Task: estimate the LAK + Landauer transport result for F at the 70° (10 -6 -4 1)/(8 -6 -2 -9) asymmetric GB in hcp Ru (most stable arrangement found, 3.97 solute atoms per nm²) (remark: the same calculation in r2SCAN missed its lab check on pure metals' clean boundaries; the solute changed the boundary's structure; a lower structure may exist).
Answer: specific resistance added to the clean boundary's 0.167 fΩ m², specific resistance 0.932 fΩ m², mean electron reflection probability (incident from the (10 -6 -4 1) grain) 57.0 %, mean electron reflection probability (incident from the (8 -6 -2 -9) grain) 62.1 % and Landauer conductance per area 0.6390 ×10¹⁵ S/m²